DFT results

With PET-MAD-S 1.6+D3(BJ) (machine-learned potential), we obtain for vacancy-ordered double perovskite cesium tin(IV) bromide a formation energy of -1.7 eV atom⁻¹.

Calculations on Ag3Au5Sn (Imm2) with r2SCAN+SOC yield a formation energy of 0.0 eV atom⁻¹.

With HSE06, we obtain for tetragonal Bi2InNi2Sn (P4_2/mcm, #132) a formation energy of -0.1 eV atom⁻¹.

With PET-OMat-S (machine-learned potential), we obtain for tetragonal AlPd3 (P4/mbm, #127) a formation energy of -0.6 eV atom⁻¹.